Relaxed structures from a DFT study of a neutral Bi atom on Si's site in clean Si(001)-2×1, strained by −1.5% in its plane

They can include metastable forms and reference structures, such as a clean host or a free molecule. Learned potentials proposed many of the starting structures, and made any amorphous part.

A slab (BiH32Si223, net moment 1 μB), relaxed in r2SCAN+rVV10 with the first 64 atoms held:
256
Lattice="15.1441 0 0 0 15.1441 0 0 0 32.5" pbc="T T F"
H 1.122 1.893 6
H 2.664 1.893 6
H 4.908 1.893 6
H 6.45 1.893 6
H 8.694 1.893 6
H 10.236 1.893 6
H 12.48 1.893 6
H 14.022 1.893 6
H 1.122 5.679 6
H 2.664 5.679 6
H 4.908 5.679 6
H 6.45 5.679 6
H 8.694 5.679 6
H 10.236 5.679 6
H 12.48 5.679 6
H 14.022 5.679 6
H 1.122 9.465 6
H 2.664 9.465 6
H 4.908 9.465 6
H 6.45 9.465 6
H 8.694 9.465 6
H 10.236 9.465 6
H 12.48 9.465 6
H 14.022 9.465 6
H 1.122 13.251 6
H 2.664 13.251 6
H 4.908 13.251 6
H 6.45 13.251 6
H 8.694 13.251 6
H 10.236 13.251 6
H 12.48 13.251 6
H 14.022 13.251 6
Si 0 1.893 6.98
Si 3.786 1.893 6.98
Si 7.572 1.893 6.98
Si 11.358 1.893 6.98
Si 0 5.679 6.98
Si 3.786 5.679 6.98
Si 7.572 5.679 6.98
Si 11.358 5.679 6.98
Si 0 9.465 6.98
Si 3.786 9.465 6.98
Si 7.572 9.465 6.98
Si 11.358 9.465 6.98
Si 0 13.251 6.98
Si 3.786 13.251 6.98
Si 7.572 13.251 6.98
Si 11.358 13.251 6.98
Si 0 0 8.354
Si 3.786 0 8.354
Si 7.572 0 8.354
Si 11.358 0 8.354
Si 0 3.786 8.354
Si 3.786 3.786 8.354
Si 7.572 3.786 8.354
Si 11.358 3.786 8.354
Si 0 7.572 8.354
Si 3.786 7.572 8.354
Si 7.572 7.572 8.354
Si 11.358 7.572 8.354
Si 0 11.358 8.354
Si 3.786 11.358 8.354
Si 7.572 11.358 8.354
Si 11.358 11.358 8.354
Si 1.893 0 9.722
Si 5.679 0 9.729
Si 9.465 0 9.723
Si 13.251 0 9.725
Si 1.893 3.785 9.723
Si 5.679 3.785 9.73
Si 9.465 3.785 9.723
Si 13.251 3.785 9.73
Si 1.893 7.572 9.723
Si 5.679 7.572 9.73
Si 9.465 7.572 9.723
Si 13.251 7.572 9.729
Si 1.893 11.359 9.723
Si 5.679 11.359 9.73
Si 9.465 11.359 9.723
Si 13.251 11.359 9.73
Si 1.893 1.892 11.094
Si 5.679 1.892 11.107
Si 9.465 1.892 11.094
Si 13.251 1.889 11.103
Si 1.892 5.679 11.093
Si 5.679 5.679 11.107
Si 9.466 5.679 11.093
Si 13.251 5.679 11.106
Si 1.892 9.465 11.093
Si 5.679 9.465 11.106
Si 9.466 9.465 11.093
Si 13.251 9.465 11.106
Si 1.893 13.252 11.094
Si 5.679 13.252 11.107
Si 9.465 13.252 11.094
Si 13.251 13.255 11.103
Si 0.006 1.888 12.471
Si 3.779 1.891 12.474
Si 7.579 1.89 12.475
Si 11.352 1.888 12.472
Si 0.007 5.678 12.473
Si 3.778 5.678 12.473
Si 7.58 5.678 12.474
Si 11.351 5.679 12.474
Si 0.007 9.465 12.473
Si 3.778 9.466 12.473
Si 7.58 9.466 12.474
Si 11.351 9.466 12.474
Si 0.005 13.256 12.471
Si 3.779 13.254 12.474
Si 7.579 13.254 12.475
Si 11.352 13.257 12.472
Si 0.009 3.781 13.841
Si 3.776 3.785 13.847
Si 7.589 3.784 13.847
Si 11.355 3.781 13.843
Si 0.008 7.572 13.848
Si 3.768 7.572 13.847
Si 7.584 7.572 13.847
Si 11.343 7.572 13.849
Si 0.008 11.363 13.841
Si 3.776 11.36 13.847
Si 7.589 11.36 13.847
Si 11.355 11.364 13.842
Si 0.012 0 13.853
Si 3.772 0 13.853
Si 7.581 0 13.854
Si 11.341 0 13.854
Si 5.675 0 15.206
Si 13.249 0 15.2
Si 1.888 3.773 15.236
Si 5.683 3.781 15.195
Si 9.477 3.773 15.238
Si 13.255 3.784 15.2
Si 1.889 7.572 15.248
Si 5.675 7.572 15.193
Si 9.461 7.572 15.25
Si 13.247 7.572 15.199
Si 1.888 11.372 15.236
Si 5.683 11.363 15.195
Si 9.477 11.371 15.238
Si 13.255 11.359 15.2
Si 1.893 0 15.256
Si 9.459 0 15.258
Si 1.897 1.894 16.641
Si 5.68 1.896 16.57
Si 9.464 1.894 16.643
Si 13.252 1.892 16.565
Si 1.875 5.663 16.615
Si 5.682 5.678 16.555
Si 9.482 5.664 16.617
Si 13.249 5.68 16.564
Si 1.875 9.482 16.615
Si 5.682 9.466 16.555
Si 9.482 9.48 16.617
Si 13.248 9.464 16.565
Si 5.681 13.249 16.569
Si 9.464 13.25 16.643
Si 1.897 13.25 16.641
Si 13.252 13.252 16.565
Si 3.808 5.635 17.94
Si 7.551 5.637 17.947
Si 3.807 9.508 17.94
Si 7.551 9.508 17.947
Si 3.827 1.894 17.985
Si 7.532 1.897 17.985
Si 11.397 1.89 17.977
Si 15.109 1.892 17.976
Si 11.396 5.679 17.981
Si 15.104 5.676 17.976
Si 11.395 9.464 17.982
Si 15.104 9.469 17.977
Si 3.828 13.25 17.984
Si 7.532 13.248 17.985
Si 11.397 13.252 17.977
Si 15.109 13.253 17.976
Si 3.693 7.572 19.214
Si 7.73 7.572 19.218
Si 11.395 3.783 19.349
Si 3.867 0 19.36
Si 7.532 0 19.355
Si 11.428 -0.001 19.352
Si 15.107 0 19.353
Si 3.827 3.783 19.373
Si 7.506 3.783 19.377
Si 15.066 3.784 19.351
Si 11.442 7.571 19.363
Si 15.09 7.572 19.351
Si 3.828 11.361 19.373
Si 7.507 11.362 19.379
Si 11.393 11.36 19.35
Si 15.066 11.361 19.351
Si 1.917 -0.001 20.615
Si 1.866 3.782 20.616
Si 9.457 3.785 20.63
Si 1.878 7.571 20.632
Si 1.866 11.362 20.615
Si 9.457 11.356 20.633
Si 9.481 15.141 20.614
Si 9.531 7.569 20.669
Si 5.705 0 20.848
Si 13.273 0 20.831
Si 13.225 3.781 20.832
Si 13.275 7.573 20.839
Si 13.224 11.363 20.832
Si 5.66 3.752 20.867
Bi 5.716 7.573 20.915
Si 5.66 11.393 20.867
Si 1.89 1.891 21.97
Si 9.465 1.884 21.967
Si 1.91 5.669 21.975
Si 9.419 5.657 22.002
Si 1.909 9.475 21.973
Si 9.418 9.481 22
Si 1.889 13.252 21.97
Si 9.466 13.256 21.971
Si 13.238 1.89 22.246
Si 13.266 5.676 22.242
Si 13.265 9.469 22.242
Si 13.237 13.255 22.247
Si 5.689 1.868 22.28
Si 5.688 13.277 22.282
Si 5.719 5.451 22.5
Si 5.718 9.693 22.5
Si 3.675 1.782 23.53
Si 11.25 1.775 23.512
Si 0.085 1.999 23.509
Si 7.691 2.009 23.537
Si 0.107 5.561 23.522
Si 11.273 5.692 23.507
Si 11.271 9.458 23.506
Si 0.107 9.582 23.52
Si 0.085 13.143 23.508
Si 7.69 13.134 23.541
Si 3.674 13.364 23.53
Si 11.25 13.375 23.515
Si 7.758 5.653 23.646
Si 3.653 5.758 23.584
Si 3.652 9.388 23.582
Si 7.757 9.484 23.645
Si 0.976 -0.001 24.26
Si 8.583 -0.001 24.264
Si 10.352 3.745 24.325
Si 2.743 3.757 24.311
Si 0.979 7.571 24.276
Si 2.741 11.389 24.309
Si 10.354 11.405 24.326
Si 10.333 7.575 24.491
Si 3.183 0.001 25.02
Si 10.793 0.004 25.017
Si 0.525 3.768 25.027
Si 3.185 7.574 25.045
Si 8.062 7.569 25.016
Si 0.523 11.374 25.027
Si 8.151 3.778 25.057
Si 8.154 11.361 25.055

A slab (BiH32Si223, net moment 1 μB), relaxed in r2SCAN+rVV10 with the first 64 atoms held:
256
Lattice="15.1441 0 0 0 15.1441 0 0 0 32.5" pbc="T T F"
H 1.122 1.893 6
H 2.664 1.893 6
H 4.908 1.893 6
H 6.45 1.893 6
H 8.694 1.893 6
H 10.236 1.893 6
H 12.48 1.893 6
H 14.022 1.893 6
H 1.122 5.679 6
H 2.664 5.679 6
H 4.908 5.679 6
H 6.45 5.679 6
H 8.694 5.679 6
H 10.236 5.679 6
H 12.48 5.679 6
H 14.022 5.679 6
H 1.122 9.465 6
H 2.664 9.465 6
H 4.908 9.465 6
H 6.45 9.465 6
H 8.694 9.465 6
H 10.236 9.465 6
H 12.48 9.465 6
H 14.022 9.465 6
H 1.122 13.251 6
H 2.664 13.251 6
H 4.908 13.251 6
H 6.45 13.251 6
H 8.694 13.251 6
H 10.236 13.251 6
H 12.48 13.251 6
H 14.022 13.251 6
Si 0 1.893 6.98
Si 3.786 1.893 6.98
Si 7.572 1.893 6.98
Si 11.358 1.893 6.98
Si 0 5.679 6.98
Si 3.786 5.679 6.98
Si 7.572 5.679 6.98
Si 11.358 5.679 6.98
Si 0 9.465 6.98
Si 3.786 9.465 6.98
Si 7.572 9.465 6.98
Si 11.358 9.465 6.98
Si 0 13.251 6.98
Si 3.786 13.251 6.98
Si 7.572 13.251 6.98
Si 11.358 13.251 6.98
Si 0 0 8.354
Si 3.786 0 8.354
Si 7.572 0 8.354
Si 11.358 0 8.354
Si 0 3.786 8.354
Si 3.786 3.786 8.354
Si 7.572 3.786 8.354
Si 11.358 3.786 8.354
Si 0 7.572 8.354
Si 3.786 7.572 8.354
Si 7.572 7.572 8.354
Si 11.358 7.572 8.354
Si 0 11.358 8.354
Si 3.786 11.358 8.354
Si 7.572 11.358 8.354
Si 11.358 11.358 8.354
Si 1.893 0 9.722
Si 5.679 0 9.729
Si 9.465 0 9.723
Si 13.251 0 9.725
Si 1.893 3.785 9.723
Si 5.679 3.785 9.73
Si 9.465 3.785 9.723
Si 13.251 3.785 9.73
Si 1.893 7.572 9.723
Si 5.679 7.572 9.73
Si 9.465 7.572 9.723
Si 13.251 7.572 9.729
Si 1.893 11.359 9.723
Si 5.679 11.359 9.73
Si 9.465 11.359 9.723
Si 13.251 11.359 9.73
Si 1.893 1.892 11.094
Si 5.679 1.892 11.106
Si 9.465 1.892 11.094
Si 13.251 1.889 11.103
Si 1.892 5.679 11.093
Si 5.679 5.679 11.106
Si 9.466 5.679 11.093
Si 13.251 5.679 11.106
Si 1.892 9.466 11.093
Si 5.679 9.465 11.106
Si 9.466 9.466 11.093
Si 13.251 9.465 11.106
Si 1.893 13.252 11.094
Si 5.679 13.252 11.106
Si 9.465 13.252 11.094
Si 13.251 13.255 11.103
Si 0.005 1.887 12.471
Si 3.779 1.891 12.474
Si 7.579 1.89 12.474
Si 11.353 1.888 12.472
Si 0.007 5.678 12.474
Si 3.778 5.678 12.473
Si 7.58 5.677 12.473
Si 11.351 5.679 12.474
Si 0.007 9.466 12.474
Si 3.778 9.467 12.473
Si 7.58 9.466 12.473
Si 11.351 9.466 12.474
Si 0.005 13.256 12.471
Si 3.779 13.254 12.474
Si 7.579 13.253 12.474
Si 11.353 13.256 12.472
Si 0.002 3.78 13.841
Si 3.77 3.784 13.847
Si 7.582 3.784 13.847
Si 11.349 3.781 13.843
Si 0.014 7.572 13.848
Si 3.774 7.572 13.845
Si 7.591 7.572 13.846
Si 11.351 7.572 13.849
Si 0.002 11.364 13.841
Si 3.77 11.36 13.847
Si 7.582 11.36 13.847
Si 11.349 11.364 13.843
Si 0.016 0 13.854
Si 3.777 0 13.853
Si 7.588 0 13.853
Si 11.348 0 13.854
Si 5.683 0 15.204
Si 13.255 0 15.202
Si 1.881 3.772 15.236
Si 5.675 3.78 15.197
Si 9.468 3.773 15.237
Si 13.248 3.784 15.201
Si 1.896 7.572 15.247
Si 5.683 7.572 15.19
Si 9.47 7.572 15.249
Si 13.255 7.572 15.202
Si 1.881 11.373 15.235
Si 5.675 11.364 15.197
Si 9.469 11.372 15.237
Si 13.248 11.36 15.201
Si 1.899 0 15.255
Si 9.467 0 15.256
Si 1.895 1.893 16.641
Si 5.68 1.893 16.571
Si 9.464 1.893 16.642
Si 13.25 1.893 16.567
Si 1.873 5.663 16.613
Si 5.68 5.68 16.553
Si 9.485 5.664 16.615
Si 13.252 5.678 16.566
Si 1.873 9.481 16.613
Si 5.68 9.464 16.553
Si 9.485 9.481 16.615
Si 13.252 9.466 16.566
Si 1.894 13.251 16.641
Si 5.68 13.251 16.572
Si 9.464 13.251 16.641
Si 13.251 13.251 16.567
Si 3.806 5.634 17.938
Si 7.552 5.638 17.942
Si 3.806 9.51 17.938
Si 7.552 9.507 17.942
Si 3.826 1.892 17.984
Si 7.533 1.89 17.985
Si 11.394 1.895 17.978
Si 15.108 1.892 17.976
Si 11.397 5.674 17.98
Si 15.106 5.678 17.98
Si 11.398 9.469 17.98
Si 15.106 9.466 17.98
Si 11.394 13.249 17.978
Si 3.825 13.253 17.984
Si 7.533 13.254 17.985
Si 15.108 13.252 17.977
Si 3.628 7.572 19.202
Si 7.683 7.573 19.22
Si 11.389 0 19.347
Si 11.414 7.572 19.35
Si 3.823 0 19.364
Si 7.495 0 19.369
Si 15.071 0 19.352
Si 3.859 3.781 19.371
Si 7.544 3.781 19.368
Si 11.435 3.785 19.359
Si 15.106 3.784 19.351
Si 15.051 7.572 19.36
Si 3.86 11.363 19.371
Si 7.545 11.364 19.368
Si 11.435 11.359 19.359
Si 15.106 11.359 19.351
Si 1.869 0 20.622
Si 9.446 0 20.624
Si 1.909 3.78 20.621
Si 9.493 3.779 20.63
Si 9.494 7.572 20.647
Si 1.909 11.362 20.62
Si 9.493 11.363 20.63
Si 1.83 7.573 20.651
Si 13.222 0 20.822
Si 13.28 3.785 20.839
Si 13.223 7.572 20.843
Si 13.28 11.358 20.839
Si 5.651 0 20.856
Si 5.71 3.741 20.853
Bi 5.639 7.573 20.9
Si 5.71 11.404 20.852
Si 1.891 1.892 21.975
Si 9.468 1.888 21.979
Si 1.905 5.662 21.982
Si 9.461 5.667 21.981
Si 1.905 9.482 21.985
Si 9.462 9.476 21.984
Si 1.891 13.252 21.972
Si 9.468 13.256 21.977
Si 13.249 1.884 22.239
Si 13.249 13.259 22.238
Si 5.682 1.872 22.287
Si 13.248 5.678 22.252
Si 13.248 9.465 22.252
Si 5.682 13.272 22.286
Si 5.693 5.45 22.468
Si 5.694 9.696 22.469
Si 0.088 1.772 23.508
Si 7.691 1.78 23.538
Si 3.672 2.007 23.534
Si 11.268 1.996 23.513
Si 11.259 5.568 23.521
Si 0.1 5.779 23.513
Si 0.099 9.363 23.515
Si 11.259 9.578 23.523
Si 3.671 13.139 23.532
Si 11.268 13.152 23.511
Si 0.089 13.37 23.506
Si 7.691 13.361 23.536
Si 3.636 5.523 23.599
Si 7.731 5.758 23.593
Si 7.73 9.383 23.595
Si 3.637 9.623 23.601
Si 2.781 0.001 24.258
Si 10.38 0.002 24.267
Si 0.953 3.767 24.278
Si 8.616 3.752 24.321
Si 2.821 7.573 24.311
Si 10.39 7.574 24.284
Si 0.953 11.374 24.277
Si 8.616 11.388 24.321
Si 10.835 3.773 25.02
Si 0.594 7.57 24.988
Si 10.834 11.376 25.018
Si 0.572 15.142 25.008
Si 8.173 15.142 25.028
Si 3.146 3.744 25.079
Si 8.182 7.569 25.064
Si 3.145 11.404 25.078

A slab (BiH32Si223, net moment 1 μB), relaxed in r2SCAN+rVV10 with the first 64 atoms held:
256
Lattice="15.1441 0 0 0 15.1441 0 0 0 32.5" pbc="T T F"
H 1.122 1.893 6
H 2.664 1.893 6
H 4.908 1.893 6
H 6.45 1.893 6
H 8.694 1.893 6
H 10.236 1.893 6
H 12.48 1.893 6
H 14.022 1.893 6
H 1.122 5.679 6
H 2.664 5.679 6
H 4.908 5.679 6
H 6.45 5.679 6
H 8.694 5.679 6
H 10.236 5.679 6
H 12.48 5.679 6
H 14.022 5.679 6
H 1.122 9.465 6
H 2.664 9.465 6
H 4.908 9.465 6
H 6.45 9.465 6
H 8.694 9.465 6
H 10.236 9.465 6
H 12.48 9.465 6
H 14.022 9.465 6
H 1.122 13.251 6
H 2.664 13.251 6
H 4.908 13.251 6
H 6.45 13.251 6
H 8.694 13.251 6
H 10.236 13.251 6
H 12.48 13.251 6
H 14.022 13.251 6
Si 0 1.893 6.98
Si 3.786 1.893 6.98
Si 7.572 1.893 6.98
Si 11.358 1.893 6.98
Si 0 5.679 6.98
Si 3.786 5.679 6.98
Si 7.572 5.679 6.98
Si 11.358 5.679 6.98
Si 0 9.465 6.98
Si 3.786 9.465 6.98
Si 7.572 9.465 6.98
Si 11.358 9.465 6.98
Si 0 13.251 6.98
Si 3.786 13.251 6.98
Si 7.572 13.251 6.98
Si 11.358 13.251 6.98
Si 0 0 8.354
Si 3.786 0 8.354
Si 7.572 0 8.354
Si 11.358 0 8.354
Si 0 3.786 8.354
Si 3.786 3.786 8.354
Si 7.572 3.786 8.354
Si 11.358 3.786 8.354
Si 0 7.572 8.354
Si 3.786 7.572 8.354
Si 7.572 7.572 8.354
Si 11.358 7.572 8.354
Si 0 11.358 8.354
Si 3.786 11.358 8.354
Si 7.572 11.358 8.354
Si 11.358 11.358 8.354
Si 1.892 3.785 9.722
Si 5.679 3.785 9.73
Si 9.465 3.784 9.723
Si 13.252 3.785 9.73
Si 1.893 7.573 9.722
Si 5.679 7.574 9.73
Si 9.465 7.574 9.723
Si 13.252 7.573 9.73
Si 1.891 11.363 9.72
Si 5.679 11.36 9.731
Si 9.464 11.36 9.723
Si 13.253 11.363 9.728
Si 1.892 15.139 9.72
Si 5.68 15.142 9.731
Si 9.465 15.142 9.723
Si 13.253 15.14 9.728
Si 1.886 1.888 11.086
Si 5.678 1.891 11.107
Si 9.466 1.891 11.094
Si 13.259 1.888 11.101
Si 1.891 5.679 11.092
Si 5.676 5.679 11.105
Si 9.468 5.679 11.091
Si 13.254 5.679 11.107
Si 1.886 9.471 11.086
Si 5.678 9.467 11.108
Si 9.466 9.467 11.094
Si 13.259 9.471 11.101
Si 1.894 13.251 11.097
Si 5.679 13.251 11.112
Si 9.465 13.251 11.098
Si 13.252 13.251 11.112
Si 0.009 1.89 12.477
Si 3.768 1.878 12.462
Si 7.58 1.888 12.476
Si 11.36 1.879 12.463
Si 0.009 5.679 12.479
Si 3.775 5.68 12.474
Si 7.58 5.679 12.468
Si 11.353 5.679 12.473
Si 0.009 9.468 12.477
Si 3.768 9.48 12.463
Si 7.58 9.469 12.477
Si 11.36 9.48 12.462
Si 0.009 13.25 12.479
Si 3.778 13.251 12.481
Si 7.58 13.251 12.48
Si 11.35 13.251 12.481
Si 3.753 3.77 13.828
Si 7.589 3.789 13.844
Si 11.371 3.771 13.828
Si 3.747 7.589 13.829
Si 7.582 7.569 13.845
Si 11.364 7.589 13.828
Si 0.013 -0.001 13.854
Si 3.769 -0.001 13.856
Si 7.582 -0.001 13.858
Si 11.344 -0.001 13.856
Si 0.018 3.784 13.852
Si 0.012 7.574 13.852
Si 0.017 11.358 13.856
Si 3.774 11.359 13.858
Si 7.588 11.358 13.859
Si 11.351 11.359 13.857
Si 5.662 3.745 15.162
Si 9.491 3.746 15.218
Si 13.26 3.782 15.205
Si 5.654 7.615 15.166
Si 9.482 7.614 15.218
Si 13.252 7.577 15.203
Si 5.682 11.359 15.207
Si 13.257 11.36 15.207
Si 5.675 15.141 15.207
Si 13.251 15.142 15.202
Si 1.894 3.782 15.26
Si 1.887 7.576 15.261
Si 1.896 11.36 15.261
Si 9.47 11.36 15.26
Si 1.89 15.142 15.259
Si 9.461 15.141 15.259
Si 5.472 5.678 16.427
Si 9.664 5.68 16.505
Si 1.892 1.89 16.646
Si 5.669 1.889 16.578
Si 13.257 1.888 16.569
Si 1.871 5.679 16.646
Si 13.275 5.681 16.565
Si 1.891 9.467 16.649
Si 5.67 9.471 16.585
Si 13.253 9.466 16.572
Si 5.68 13.25 16.577
Si 1.895 13.251 16.65
Si 13.255 13.253 16.572
Si 9.474 1.887 16.653
Si 9.471 9.471 16.656
Si 9.468 13.251 16.651
Si 7.532 1.846 17.98
Si 3.818 1.887 17.991
Si 11.407 1.882 17.984
Si 15.107 1.888 17.986
Si 3.776 5.681 18.008
Bi 7.528 5.683 18.015
Si 11.449 5.682 18.005
Si 15.105 5.678 17.996
Si 3.817 9.471 17.995
Si 7.533 9.518 17.988
Si 11.402 9.472 17.989
Si 15.105 9.466 17.989
Si 3.825 13.248 17.989
Si 7.535 13.247 17.989
Si 11.402 13.254 17.984
Si 15.108 13.253 17.988
Si 15.104 -0.001 19.368
Si 3.831 3.775 19.371
Si 11.398 3.772 19.356
Si 15.068 3.778 19.364
Si 3.874 7.583 19.374
Si 11.431 7.585 19.371
Si 15.111 7.575 19.368
Si 3.83 11.361 19.374
Si 7.5 11.384 19.39
Si 11.393 11.365 19.361
Si 15.067 11.36 19.363
Si 3.864 15.139 19.367
Si 7.533 15.121 19.372
Si 11.434 15.14 19.368
Si 7.502 3.569 19.543
Si 7.546 7.794 19.548
Si 1.916 -0.001 20.625
Si 9.487 0.004 20.627
Si 1.871 3.783 20.626
Si 1.921 7.575 20.631
Si 1.87 11.358 20.623
Si 9.456 11.36 20.641
Si 9.494 3.775 20.687
Si 9.535 7.602 20.708
Si 13.225 3.776 20.847
Si 13.223 11.363 20.843
Si 13.273 -0.001 20.858
Si 5.613 3.768 20.927
Si 5.665 7.598 20.929
Si 13.276 7.574 20.854
Si 5.651 11.354 20.876
Si 5.699 15.14 20.858
Si 1.896 1.889 21.981
Si 9.486 1.87 22.014
Si 1.899 5.677 21.975
Si 9.414 5.68 22.017
Si 1.903 9.471 21.983
Si 9.444 9.503 22.042
Si 1.888 13.25 21.977
Si 9.462 13.261 21.978
Si 5.667 1.86 22.31
Si 13.236 1.892 22.277
Si 5.716 5.68 22.321
Si 13.261 5.673 22.253
Si 5.696 9.491 22.339
Si 13.263 9.473 22.258
Si 13.232 13.247 22.269
Si 5.678 13.255 22.279
Si 0.097 2.007 23.522
Si 7.679 1.998 23.546
Si 0.105 5.563 23.521
Si 11.268 5.678 23.516
Si 3.685 5.785 23.53
Si 0.106 9.586 23.526
Si 0.088 13.136 23.518
Si 7.677 13.135 23.535
Si 3.672 13.359 23.534
Si 11.236 13.358 23.532
Si 3.668 1.76 23.558
Si 11.257 1.761 23.57
Si 7.703 5.684 23.593
Si 3.679 9.363 23.553
Si 7.703 9.472 23.591
Si 11.289 9.459 23.553
Si 10.321 3.738 24.327
Si 2.793 3.78 24.278
Si 0.977 7.573 24.269
Si 2.774 11.361 24.287
Si 10.313 11.39 24.329
Si 0.97 15.14 24.268
Si 8.572 15.136 24.283
Si 10.336 7.567 24.496
Si 0.578 3.785 25.022
Si 8.106 3.808 25.008
Si 3.183 7.565 25.021
Si 8.062 7.578 24.968
Si 8.097 11.338 25.023
Si 0.558 11.367 25.031
Si 3.171 15.125 25.044
Si 10.781 15.12 25.052
